Simulation summary

- pristine TiN(100), dicarbonyl(cyclopentadienyl)(ethyl)ruthenium adsorbed on a full inhibitor layer of acetylacetone (enol) (bound by Hacac → C5H7O2* + ½ H2; 3.4 per nm²), less one molecule per cell,, 1.78 nm² supercell: transition-state theory on optB88-vdW//r2SCAN+rVV10 (remark: not checked against measurements; its electronic state is in doubt; with estimated vibrations) log10 of the rate constant of molecular desorption in s⁻¹ (150 °C) 12.1
- HfO2(-111) (monoclinic, hydroxylated, terminal OH 2.3/nm², bridging OH 2.3/nm²), (cyclopentadienyl)tris(dimethylamido)hafnium adsorbed, 1.31 nm² supercell: transition-state theory on rev-vdW-DF2//r2SCAN+rVV10 (remark: not checked against measurements) log10 of the rate constant of molecular desorption in s⁻¹ (150 °C) 11.4
- bare Cu(111) slab, SiH3(NSi2H6) adsorbed on a full inhibitor layer of butanethiol (bound by BuSH → C4H9S* + ½ H2; 6.1 per nm²), 1.48 nm² supercell: transition-state theory on optB88-vdW//r2SCAN+rVV10 (remark: not checked against measurements; with estimated vibrations) log10 of the rate constant of molecular desorption in s⁻¹ (150 °C) 11.6, log10 of the rate constant of molecular desorption in s⁻¹ (250 °C) 12.5, log10 of the rate constant of molecular desorption in s⁻¹ (350 °C) 13.1
- amorphous SiO2 with 4.1 OH per nm², carrying the product of O-H* + WCl5 → O-WCl4* + HCl, H2 adsorbed, 1.45 nm² cell: transition-state theory on optB88-vdW//r2SCAN+rVV10 (remark: not checked against measurements; one patch of a glass that a learned potential made; the precursor's own reaction is doubtful; the slab has a lower form) log10 of the rate constant of molecular desorption in s⁻¹ (150 °C) 12.5, log10 of the rate constant of molecular desorption in s⁻¹ (250 °C) 12.5, log10 of the rate constant of molecular desorption in s⁻¹ (350 °C) 12.5, log10 of the rate constant of molecular desorption in s⁻¹ (450 °C) 12.5
- bare W(110) slab, triethylaluminium adsorbed on a full inhibitor layer of butanethiol (bound by BuSH → C4H9S* + ½ H2; 6.1 per nm²), less one molecule per cell,, 1.48 nm² supercell: transition-state theory on rev-vdW-DF2//r2SCAN+rVV10 (remark: not checked against measurements; its electronic state is in doubt; the reference layer relaxed to a lower form; with estimated vibrations) log10 of the rate constant of molecular desorption in s⁻¹ (150 °C) 12.8